HgAg$_2$GeSe$_2$Te$_2$ (Fmm2, No. 42)
functional: DFT-PBEsol
Voigt–Reuss–Hill shear modulus: 13.73 GPa
Hill-averaged Young's modulus: 37.74 GPa
isotropic Poisson ratio (VRH): 0.375
polycrystalline P-wave velocity: 3.232 km/s
speed of sound (shear waves, polycrystal): 1.446 km/s
θ$_D$ from elastic constants: 158.9 K

Ga$_2$MgTe$_4$ (P$\bar{4}$2m, No. 111)
functional: DFT-PBEsol
Voigt–Reuss–Hill shear modulus: 14.83 GPa
Hill-averaged Young's modulus: 38.49 GPa
elastic modulus C$_{11}$: 49.57 GPa
elastic modulus C$_{12}$: 34.97 GPa
elastic modulus C$_{13}$: 21.66 GPa

Al$_2$BaTe$_4$ (Cccm, No. 66)
functional: PET-MAD-S 1.6+D3(BJ) (machine-learned potential)
Voigt–Reuss–Hill shear modulus: 15.26 GPa
Hill-averaged Young's modulus: 38.03 GPa
isotropic Poisson ratio (VRH): 0.246
polycrystalline P-wave velocity: 3.087 km/s
speed of sound (shear waves, polycrystal): 1.791 km/s
θ$_D$ from elastic constants: 180.9 K

Ag$_2$RhIr$_3$Ca$_4$ (Cm, No. 8)
functional: MACE-MPA-0 (machine-learned potential)
Voigt–Reuss–Hill shear modulus: 26.48 GPa
Hill-averaged Young's modulus: 71.67 GPa
highest phonon frequency at q = 0 for the cell used in the calculation: 204.1 1/cm
Ca$_2$Rh$_2$Ag–Ca$_2$Ir$_2$Ag mixing energy (Immm endmembers as reference): 4.910 meV atom⁻¹
isotropic Poisson ratio (VRH): 0.353
polycrystalline P-wave velocity: 3.816 km/s